* aluminum nitride, niobium at the aluminum position (NbAl), 1 in 24: r2SCAN50 (remark: doubtful: differences from other cells or methods may come from unequal k-meshes, smearings or other settings) largest local spin magnetic moment μ_spin 1.065 Bohr magnetons
* Na3Fe3Se6HO23 (space group No. 1): LDA+U largest local spin magnetic moment μ_spin 4.087 Bohr magnetons
* Li2MoOF5 (space group Cm), neutral F vacancy (site 2 of 3), 27-atom cell: r2SCAN (remark: doubtful: differences from other cells or methods may come from unequal k-meshes, smearings or other settings) largest local spin magnetic moment μ_spin 0.923 Bohr magnetons
* RbNdS2 (space group R-3m): MGGAC largest local spin magnetic moment μ_spin 2.716 Bohr magnetons